Calculated properties

Calculations on Fe1 V4 W3 in Im$\bar{3}$m, cubic with SCAN (remark: doubtful: it includes the strain energy of another functional's geometry) yield an energy of mixing from VW and VFe in the Pm-3m structure of 40.30 meV/atom.